Calculated properties

We ran HSE06 ΔSCF on r2SCAN geometries on an Al atom occupying a Zn lattice site paired with a N atom occupying an O lattice site in monoclinic indium gallium zinc oxide (P2/m) (Ga and Zn ordered in rows, charge 0, on the O site with 2 Ga at 1.89 to 1.90 Å and 2 Zn at 1.99 to 2.34 Å, atom: Ga with 1 N at 1.89 Å and 3 O at 1.89 to 1.90 Å, 1.9 Å from the defect) (remark: such values missed their lab check, which had only other elements) and found that its Ga 2p core-electron binding energy shift (ΔCEBE) relative to the pristine lattice is -0.33 eV.

When the gas-phase dissociative electron attachment e⁻ + SnF4(PMe3) → SnF3(PMe3)⁻ (as loosely held pieces) + F is calculated with r2SCAN-D4//ωB97X-D3(BJ) (remark: not checked against measurements), the thermochemical onset at 0 K is 1.57 eV.